We ran r²SCAN+U+rVV10 on the monoclinic Cu2O7PV(0 1 0) surface (space group Cm) and found that its surface energy is 0.89 J/m2.
When the monoclinic Ca3NiPd(1 0 2) surface (space group P2_1/m) (spin-restricted) is calculated with DFT-r2SCAN, the surface energy is 0.70 J/m2.
We ran DFT-r2SCAN on the ilmenite-type CuO3V(0001) surface (space group R-3) and found that its surface energy is 0.54 J/m2.
When the (0001) surface of ScCrC2 (space group P63/mmc) is calculated with DFT-r2SCAN, the surface energy is 2.61 J/m2.